r²SCAN predicts that interstitial H in a-InGaZnO4 at a reduced density of 5.24 g/cm³ (168-atom sample no. 8) (remark: a learned potential made the glass; not checked against measurements) has an all-O-site mean energy relative to the global minimum found, q = +1 of 0.96 eV and a σ_E over all O sites, q = +1 of 0.37 eV. r²SCAN gives V_O in amorphous In-Zn-O (In:Zn = 2:1 at. ratio) (168-atom sample no. 1) (remark: a learned potential made the glass; not checked against measurements) an arithmetic mean of the locally relaxed energies at all O sites, relative to the lowest-energy form found, at charge +2 of 1.26 eV and a standard deviation of the site-resolved energy over all O sites for q = +2, each only locally relaxed of 0.57 eV.